Calculated properties

formula; symmetry; system; theory; result
MnNi₂; C2/m, no. 12; +1.5% [010] uniaxial strain; DFT-PBEsol; magnetization M 0.00 Bohr magnetons per atom
InGaWO₆; P3̄1c, no. 163; -1% [0001] uniaxial strain; DFT-HSE06; "lattice parameter a 5.076 Å; c 9.153 Å; D_calc 7.550 g/cm^3; average distance from each atom to its closest neighbor 1.952 Å; min. W–1NN distance 1.914 Å; longest W–X distance (X = first-shell neighbor) 1.914 Å"
Fe₆GaCd; P4/mmm, no. 123; in the unit cell of Fe₆GaIn; DFT-r2SCAN; "N(E) within ~0.2 eV of EF 0.647 states/eV per atom; spin polarization ratio near the Fermi energy -54.79 %; C11 127.2 GPa; C12 148.6 GPa; C13 136.6 GPa; C33 157.7 GPa"
Sc₂GeTe₄; C2/m, no. 12; -; DFT-HSE06; mean atomic volume 29.9 Å^3/atom
SnGe₃O₈; C2/m, no. 12; uniaxial [100] strain of +2%, laterally clamped; DFT-r2SCAN; CBM effective mass 0.23 mₑ
ScWMo₄; C2/m, no. 12; -2% [001] uniaxial strain; DFT-r2SCAN; "longest W–X distance (X = first-shell neighbor) 2.781 Å; mean transverse normal strain 0.496 %"
RhAu₅; C2/m, no. 12; -; DFT-r2SCAN; formation enthalpy 0.08 eV per atom
Hf₃InP; Cmcm, no. 63; +2.4% [010] uniaxial strain; DFT-r2SCAN; "lattice parameter a 3.545 Å; cell length b 12.14 Å; c 9.703 Å; D_calc 10.83 g/cm^3; average distance from each atom to its closest neighbor 2.594 Å; min. Hf–1NN distance 2.472 Å"